Computed values

LaF3(0001), ligand transfer F* + SiHCl3 → Cl* + SiHFCl2, which hands Cl to a top La atom (originally bonded to 9 F), 1.33 nm² cell by ωB97M-V//r2SCAN+rVV10 (remark: not checked against measurements; other bonds change too) → ΔE_rxn from the most strongly bound state found to the separated products 0.76 eV
alpha-Al₂O₃ (R3̄c), Ca_{Al}-Si_{Al} associate, charge +2, spin 1, about C1 symmetry, nucleus: O with 3 Al at 1.86 to 1.93 Å and 1 Ca at 2.14 Å, 2.15 Å from the atom with the most spin by HSE06 → principal component of A(¹⁷O) with the smallest absolute value -0.25 MHz, ¹⁷O principal hyperfine coupling constant (middle by magnitude) -0.47 MHz, largest-magnitude principal value of the ¹⁷O hyperfine tensor -95.8 MHz, A_iso^core(¹⁷O) 26.5 MHz
polar orthorhombic (Pca21) HfO2 with Ce on 12.5% of the cation sites, (111) film at 0% biaxial strain, one quasi-random Hf28Ce4O64 cell, lowest unconstrained path found for polarization reversal in 32 formula units by HSE06 on r2SCAN+rVV10 geometries (remark: not checked against measurements) → ferroelectric switching energy barrier 52.2 meV per formula unit
zinc indium gallium oxide ZnInGaO₄ (R3m), Ca_{Zn}, ordered cell, neutral defect density 1e20 cm⁻³ by PBEsol (partly with r2SCAN force constants) + T-matrix and Boltzmann transport (remark: the same calculation in r2SCAN missed its lab check; the real, disordered material conducts heat much less well) → mean phonon-defect scattering rate τ⁻¹ at a frequency of 0.5 THz 0.037 ns⁻¹, mean phonon-defect scattering rate τ⁻¹ at a frequency of 1 THz 0.57 ns⁻¹, mean phonon-defect scattering rate τ⁻¹ at a frequency of 1.5 THz 4.0 ns⁻¹
a single Co adatom on monolayer MoSe2 by r2SCAN+rVV10 → shortest distance to an Se atom at the transition state of the lowest-barrier hop 2.41 Å, height h at the TS of the most favorable hop, above the top atom of the clean surface 1.77 Å, Bader charge at the transition state of the lowest-barrier hop 0.34 e, magnitude of the adatom's Hirshfeld spin moment at the transition state of the lowest-barrier hop 2.38 μB
reaction Ru(Me-amd)2(CO)2* → Ru(Me-amd)2(CO)* + CO* on Ru(0001) precovered with 5.0 H per nm², 1.59 nm² cell, Me-amd: N,N'-dimethylacetamidinate by harmonic transition-state theory on RPBE//rev-vdW-DF2 (remark: the search may have missed a lower arrangement of the layer; may be too fast, as any rise to the separated fragments isn't counted) → log10 of the forward rate coefficient in s⁻¹ at 200 °C 10.9, log10 of the forward rate coefficient in s⁻¹ at 300 °C 11.4, log10 of the forward rate coefficient in s⁻¹ at 400 °C 11.7, log10 of the reactive sticking coefficient at 300 °C, neglecting site blocking by the layer -9.3
amorphous InGaZnO_x (In/Ga/Zn molar ratio 2/3/1), O atom (bonded to 1 In and 2 Ga; 3.07 Å from the defect) at an O vacancy (charge +2; the missing O was bonded to 3 In; nearest metals In at 2.2 Å, In at 2.4 Å, In at 2.7 Å, Ga at 2.8 Å and Zn at 3.3 Å) by r2SCAN (remark: such values missed their lab check; a learned potential made the glass) → C_Q(¹⁷O) 6.23 MHz, EFG asymmetry parameter η 0.20
H₃PO₄-induced splitting of ScCl₂(H₂O)-NHSc(OH)₂(H₂O) (ScN model cluster) at its Sc–N bond under aqueous conditions, extra explicit waters: 3, etchant: 1 M, path: new group binds to the metal first by ωB97M-V/SMD//B3LYP-D4 (remark: this method missed its lab check; no saddle was found, so a constrained structure stands in for it; includes the metal's uptake of water; the metal may hold too few waters; forms with a further bridge, which can be much lower, were left out) → electronic energy change from the isolated reactants to transition state 2 (Sc-N bond dissociation) -186.7 kJ mol⁻¹
thermal ALD of Mo on Mo(110) from Mo(CO)6, then H2, doses: 10 Pa for 2 s then 100 Pa for 10 s, with 5 s purges by a mean-field microkinetic model on r2SCAN+rVV10//rev-vdW-DF2 (worse than guessing on published processes) (remark: this model missed its lab check; the model has no sink for the precursor's carbon, so any that stays limits growth; saturation is unsure, as dense layers rebuild the surface; unlimited, CVD-like growth from an endless supply of gas, with solid C favoured) → net Mo deposition per ALD cycle at 400 °C 38000 atoms/nm²
4H-SiC, Be_{Si}-N_{C} associate, 4H polytype, charge 0, spin 1/2, on the hexagonal site of C and the hexagonal site of Si, about Cs symmetry, nucleus: Si with 4 C at 1.86 to 1.91 Å, 1.86 Å from the atom with the most spin, mean of 2 alike by DD-PBE0 on HSE06 geometries → net spin within the atom's Voronoi cell 0.008 electrons
bimolecular oxidative-addition reaction between Ni(CO)₃(g) and Cl₂(g) producing NiCl₂(CO)₃(g) by r2SCAN-D4//ωB97X-D3(BJ) (remark: the same calculation in ωB97M-V missed its lab check on transition metals' reaction enthalpies) → heat of reaction ΔH at 298 K -112.4 kJ mol⁻¹
amorphous InGaZnO_x (In/Ga/Zn molar ratio 2/1/3), In atom (bonded to 6 O; 2.87 Å from the defect) at an O vacancy holding two H (charge +2; as one H on metal and a hydroxyl; the missing O was bonded to 4 In; nearest metals In at 2.2 Å, In at 2.2 Å, In at 2.5 Å, Zn at 3.0 Å and In at 3.1 Å) by LAK on r2SCAN geometries (remark: such values missed their lab check, which had only other elements; a learned potential made the glass; includes a lasting rearrangement of the glass) → C_Q (e²qQ/h) of ¹¹⁵In 225 MHz